Simulation summary

NH3 adsorbed on bare Ru(10-10) (coverage 1.09 per nm², intact) was studied in RPBE, where its shortest bond length between an N atom of the adsorbate and an Ru atom of the surface equals 2.24 angstrom.